Computed values

| Compound | Symmetry | Theory | Remark | Formation energy per atom [eV/atom] | lab value |
|---|---|---|---|---|---|
| Hf₅Co | Cmmm | PET-OMat-S (machine-learned potential) | - | -0.08 | - |
| PtCu2 | P-3m1 | DFT-PBEsol | - | -0.09 | - |
| USbSe | P4/nmm | DFT-PBEsol | - | -0.72 | - |
| Co6Ni2AgAl6 | Fmmm | DFT-PBEsol | - | -0.34 | - |
| AlB₂N₂P | P3m1 | DFT-PBEsol | - | -0.67 | - |
| In₄SiC₄ | P6₃mc | DFT-PBEsol | - | 0.88 | - |
| In4PAsSb2 | Ama2 | vdW-DF2 | doubtful: it includes the strain energy of another functional's geometry | -0.08 | - |
| Si₃ZrO₈ | P4̄2m | DFT-PBEsol | - | -2.70 | - |
| ordered Ba₂GeN₂BrI₀.₅Cl₀.₅ | P1 | MACE-MPA-0 (machine-learned potential) | - | -1.11 | - |
| Ge5SnS5Te | P3m1 | SevenNet-l3i5 (machine-learned potential) | - | -0.18 | - |
| ordered HgGe₀.₅Si₀.₅As₂ | P1 | DFT-PBEsol | - | 0.09 | - |
| B2 CaTe | - | DFT-r2SCAN | - | -1.56 | CaTe (NaCl type, Fm-3m): formation enthalpy = -65 kcal/mol (298 K) |
| Cu₂InGa₄ | C2/m | DFT-r2SCAN | doubtful: it includes the strain energy of another functional's geometry | 0.06 | - |
| Zn₄O₃Te | I4̄2m | DFT-r2SCAN | - | -1.15 | - |
| CdAlPTe | R3m | MS2 | doubtful: it includes the strain energy of another functional's geometry | -0.40 | - |
| ordered Ta₁.₅Nb₀.₅WCo | Pmm2 | MS-B86bl | doubtful: it includes the strain energy of another functional's geometry | -0.06 | - |
| W₂Mo₂Ni | P1 | MS-PBEl | doubtful: it includes the strain energy of another functional's geometry | 0.19 | - |
| Hf₂Ir₅Mn | Amm2 | BEEF-vdW | doubtful: it includes the strain energy of another functional's geometry | -0.67 | - |
| PdAu₂Sn₄ | R3̄m | DFT-HSE06 | doubtful: it includes the strain energy of another functional's geometry | -0.23 | - |
| Zr12In2SnBi | Fm-3 | PET-MAD-S 1.6 (machine-learned potential) | - | -0.34 | - |
| RuAuCd₂In₂ | P4/mmm | DFT-PBEsol | - | 0.07 | - |
| Sc₄TiMnCu₆ | P3̄m1 | PET-OMat-S (machine-learned potential) | - | -0.15 | - |
| Sc₄As₂PSe | P4/mmm | PET-OMat-S (machine-learned potential) | - | -1.49 | - |
| Ce2MnCuSi4 | Amm2 | DFT-r2SCAN | doubtful: it includes the strain energy of another functional's geometry | -0.54 | - |